The reaction O-[C3H9Si]* + LaCp3 → O-La(C5H5)2* + [C3H9Si]C5H5 (LaCp3 = tris(cyclopentadienyl)lanthanum) at a full inhibitor layer of (dimethylamino)trimethylsilane (bound by SiMe3(NMe2) + H* → SiC3H9* + C2H7N; 2.5 per nm²) on a-HfO$_{2}$ with a surface OH coverage of 6.7 per nm² (lateral cell area 1.19 nm², under 10 Pa of gas) was studied in transition-state theory on ωB97M-V//r²SCAN+rVV10 (remark: not checked against measurements; one patch of a glass that a learned potential made; with estimated vibrations), where its common logarithm of the forward reaction rate coefficient (per second, from the adsorbed state) at 250 °C equals -18.3. (cyclopentadienyl)tris(dimethylamido)hafnium adsorbed on a full inhibitor layer of benzenethiol (bound by PhSH → C6H5S* + ½ H2; 2.0 per nm²), less one molecule per cell, on clean (110) surface of tungsten (surface cell area 1.48 nm²) was studied in rev-vdW-DF2//r²SCAN+rVV10 (remark: not checked against measurements), where its non-dissociative adsorption energy (negative if bound) equals -2.00 eV. The reaction C7H5O2* → C7H5O* + O* at a full inhibitor layer of benzoic acid (bound by PhCOOH → C7H5O2* + ½ H2; 5.6 per nm²) on bare TiN(100) (1.78 nm² cell) was studied in transition-state theory on optB88-vdW//r²SCAN+rVV10 (remark: r2SCAN+rVV10 missed its lab check on layers' densities and losses; faster ways of decomposing weren't searched; the product can fall back, so it assumes a further step that takes 1 s; the products may lie far above their lowest places; with estimated vibrations), where its log10 of net reaction events per site per second at 150 °C, disregarding competing reactions equals -26.5, its log10 of net reaction events per site per second at 250 °C, disregarding competing reactions equals -21.5, its log10 of net reaction events per site per second at 350 °C, disregarding competing reactions equals -18.1 and its log10 of net reaction events per site per second at 450 °C, disregarding competing reactions equals -15.6. Within r²SCAN+rVV10, the reaction [C2H6N]* + Ru(EtCp)2 → EtCp* + [C2H6N]Ru(EtCp) (Ru(EtCp)2 = bis(ethylcyclopentadienyl)ruthenium) at a full inhibitor layer of (dimethylamino)trimethylsilane (bound by SiMe3(NMe2) → SiC3H9* + C2H6N*; 1.1 per nm²) on (0001) face of ruthenium with atomic oxygen adsorbed in one of every four hcp hollows (2×2 periodicity) (surface cell area 1.76 nm²) (remark: not checked against measurements; a lower path may exist; a structure isn't fully relaxed; from a constrained structure, not a true saddle) is found to have an apparent barrier (transition state vs. separated reactants) of 2.44 eV and a transition-state energy relative to the adsorbed state of 3.44 eV. Within r²SCAN+rVV10, the reaction O-H* + MoO2Cl2 → O-MoO2Cl* + HCl at a full inhibitor layer of phenylphosphonic acid (bound by PhPO3H2 + OH* → PC6H6O3* + H2O; 3.4 per nm²), less one molecule per cell, on amorphous SiO2 with 4.1 OH per nm² (1.45 nm² cell) (remark: not checked against measurements; one patch of a glass that a learned potential made; the slab has a lower form) is found to have an apparent barrier (transition state vs. separated reactants) of -0.01 eV, a transition-state energy relative to the adsorbed state of 1.36 eV, a final-state energy with products adsorbed, relative to reactants at infinite separation of -0.03 eV and an energy of the separated products relative to the separated reactants of 0.00 eV.